crystal, space group, method, remark, E_form [eV/atom]
RhV4, C2/m, LDA, doubtful: it includes the strain energy of another functional's geometry, -0.22
SnHf2SiO8, C2/m, r2SCAN, -, -2.97